Calculated properties

formula & symmetry & functional & result \\
\hline
AsGe$_{2}$Hg$_{2}$N$_{3}$ & C2 & r2SCAN & ρ 8.360 g/cc; avg. NN distance r$_{NN}$ 2.038 angstrom; lattice parameter a 10.19 angstrom; cell length b 5.095 angstrom; c 5.736 angstrom; lattice angle β of the conventional cell 117.7 ° \\
intermetallic La$_{3}$ZnCdSn$_{2}$ & Imm2 & r2SCAN & ρ 6.597 g/cc; avg. NN distance r$_{NN}$ 2.958 angstrom; lattice parameter a 4.540 angstrom; cell length b 4.652 angstrom; c 19.83 angstrom; mean separation ⟨d⟩ between zinc and its 3 closest neighbors 2.657 angstrom \\